| compound | system | theory | result |
|---|---|---|---|
| the transition state of the gas-phase protolysis WO(NH2)2F2 + NH3 → WO(NH2)3F + HF | singlet path | ωB97X-D3(BJ) | distance between the W and F atoms of the bond being broken 2.80 Å; W–F Mayer BO (bond being broken) 0.16; distance between the H and N atoms of the bond being broken 1.53 Å; H–N Mayer BO (bond being broken) 0.24; interatomic distance R(W-N) of the incipient bond 2.07 Å; MBO(W···N) for the bond being formed 0.84 |
| gas-phase ligand-exchange TS for WOF<sub>4</sub> + In(CH<sub>3</sub>)<sub>3</sub> → WO(CH<sub>3</sub>)F<sub>3</sub> + In(CH<sub>3</sub>)<sub>2</sub>F | singlet path, step 2 of 2 | ωB97X-D3(BJ) | interatomic distance R(W-F) for the bond cleaved during the reaction 2.85 Å; bond order (Mayer) of the W–F bond broken on going from reactants to products 0.11; interatomic distance R(In-C) for the bond cleaved during the reaction 3.13 Å; bond order (Mayer) of the In–C bond broken on going from reactants to products 0.09; distance between the W and C atoms that become bonded in the reaction 2.14 Å; Mayer bond index of the W-C bond that the reaction creates 1.01 |